DFT results

Q: What does r2SCAN give for RbNdP4O12 (P21/c)?
A: The nearest neighbours (P–O) is 1.48 Å, the nearest neighbours (Nd–O) is 2.38 Å and the nearest neighbours (Rb–O) is 2.90 Å.

Q: What does r2SCAN+rVV10 give for Ag3TeS3I (R3m)?
A: The nearest neighbours (Te–S) is 2.39 Å, the nearest neighbours (Ag–S) is 2.56 Å and the nearest neighbours (Ag–I) is 2.89 Å.

Task: estimate the r2SCAN result for Ti2Mn3Si4 (Cmce).
Answer: nearest neighbours (Mn–Si) 2.28 Å and nearest neighbours (Ti–Si) 2.59 Å

Q: What does r2SCAN give for K4OsO4 (C2/m)?
A: The nearest neighbours (Os–O) is 1.89 Å and the nearest neighbours (K–O) is 2.64 Å.

Task: estimate the r2SCAN+U result for Ag2CuO2 (Immm).
Answer: nearest neighbours (Cu–O) 1.97 Å and nearest neighbours (Ag–O) 2.22 Å

Task: estimate the r2SCAN+rVV10 result for CeSe2Br2 (P-1).
Answer: nearest neighbours (Se–Se) 2.31 Å and nearest neighbours (Ce–Br) 2.88 Å

Task: estimate the r2SCAN result for Li6CuB4O10 (P1).
Answer: nearest neighbours (B–O) 1.34 Å, nearest neighbours (Li–O) 1.85 Å and nearest neighbours (Cu–O) 1.89 Å

Task: estimate the r2SCAN result for W7Cr6 (R-3m).
Answer: nearest neighbours (Cr–Cr) 2.37 Å, nearest neighbours (W–Cr) 2.53 Å and nearest neighbours (W–W) 2.56 Å